HSE06 hybrid DFT run on chromium tetraphosphide (CrP₄) (C2/c, no. 15), (001) face, 5.3 Å thin film (remark: doubtful: it includes the strain energy of another functional's geometry) finished: surface energy = 1.22 J/m²
r2SCAN meta-GGA run on Zr2VFe3 (P63/mmc) (remark: doubtful) finished: lattice constant a = 5.091 Å, lattice constant c = 8.216 Å, density = 7.220 g/cm³, mean distance to the nearest neighbour = 2.651 Å, shortest distance between two atoms = 2.493 Å
DFT-LDA run on MgCu₅ (P6/mmm, no. 191), neutral missing copper atom (v_Cu) (8-fold site), 36-atom cell, Cu-rich growth conditions (remark: doubtful: it includes the strain energy of another functional's geometry) finished: formation energy = 1.25 eV
TASK run on ordered Sn₀.₇₅Si₀.₂₅O₂ (Immm, no. 71) finished: hole mass (harmonic mean over directions) = 1.470 m_e